{"compound": "Ca5N4SeSr3", "space_group": "Cm, No. 8", "method": "r2SCAN meta-GGA", "formation energy [eV/atom]": -1.00}
{"compound": "ordered Sr0.5Ca0.5S", "space_group": "R-3m, No. 166", "system": "(10-10) plane strained biaxially by +2%", "method": "DFT (PBEsol)", "energy relative to the unstrained cell [meV/atom]": 6.519, "mean in-plane stress, positive in tension [GPa]": 2.106}
{"compound": "CGe2PbSi2", "space_group": "P3m1, No. 156", "system": "(11-20) plane strained biaxially by +2%", "method": "DFT (PBEsol)", "remark": "without LO-TO splitting", "highest zone-center phonon frequency [cm-1]": 698}
{"compound": "ordered Cd0.25Zn0.75Se0.75Te0.25", "space_group": "R3m, No. 160", "method": "DFT-LDA", "volume [Å³/atom]": 24.5}